Simulation summary

| formula | case | functional | remark | result |
|---|---|---|---|---|
| first transition state in the aqueous cleavage of the Si-Si bond of SiH(GeH3)2-SiH3 (a cluster model of SiGe) by F⁻ | 3 further explicit waters, etchant at 1 mol/L, associative path; at this point: Si-F forms | B3LYP-D4/C-PCM | the vibrations don't confirm a saddle | Si–Si distance to the leaving group 2.338 angstrom; imaginary-mode frequency νi (magnitude) 24 cm^-1; Si···F distance for the bond being formed 2.030 angstrom; angle θ between the incipient bond and the bond to the leaving group (LG) 89 deg |
| first transition state in the aqueous oxidation of the Si-Si bond of Si(OH)F2-SiH3 (a cluster model of silicon) by peracetic acid | 3 further explicit waters, etchant at 1 mol/L, multistep oxidation; at this point: Si-O forms and H transfer | B3LYP-D4/C-PCM | - | Si–Si distance to the leaving group 2.338 angstrom; imaginary-mode frequency νi (magnitude) 145 cm^-1; Si···O distance for the bond being formed 2.323 angstrom; angle θ between the incipient bond and the bond to the leaving group (LG) 75 deg |
| the third transition state in the aqueous cleavage of the Si-Si bond of SiH2(OH)-SiH2OH (a cluster model of silicon) by OH⁻ | 3 further explicit waters, etchant at 1 mol/L, associative path; at this point: H transfer | B3LYP-D4/C-PCM | - | Si–Si distance to the leaving group 4.000 angstrom; imaginary-mode frequency νi (magnitude) 1010 cm^-1 |
| the first intermediate in the aqueous cleavage of the Si-Si bond of SiH(SiH3)(OH)-SiH3 (a cluster model of silicon) by OH⁻ | 3 further explicit waters, etchant at 1 mol/L, associative path; at this point: adduct | B3LYP-D4/C-PCM | - | Si–Si distance to the leaving group 2.359 angstrom |